Simulation summary

crystal; case; method; remark; integrated spin density summed over all Au sites [electrons]; integrated spin density summed over all N sites [electrons]; integrated spin density summed over all Si sites [electrons]
c-Si; nitrogen–gold defect pair (N_Si–Au_Si), net charge 0, S = 1 spin state, roughly trigonal (C_3v); DD-PBE0 on HSE06 geometries; the ground state is unsure; 0.37; 0.01; 1.61